Compound & System & Method & Remark & Result \\
\hline
clean strained-Si (001) surface (2×1, +3.0% in-plane strain) & reaction Si2H6(g) → SiH3* + SiH3* (dissociative adsorption; the two halves go to facing atoms of two dimer rows) at whichever two nearby dimer atoms give the lowest path (bare Si and bare Si), 2.51 nm² cell & r2SCAN+rVV10 & a bare dimer is flat rather than buckled in some state; on this stretched face a flat dimer may be lower & d_Si–Si in the final state (FS), shorter of two bonds formed 2.34 angstrom; d(Si–Si) in the product, longer of two new bonds 2.34 angstrom \\
clean Si(001)-2×1, with one C atom just under the site & reaction SiH2Cl2(g) → SiHCl2* + H* (dissociative adsorption) at the two atoms of one dimer (bare Si and bare Si), 2.36 nm² cell & r2SCAN+rVV10 & - & new Si-Si bond length in the product 2.34 angstrom; H-Si bond length of the newly formed bond in the product 1.49 angstrom \\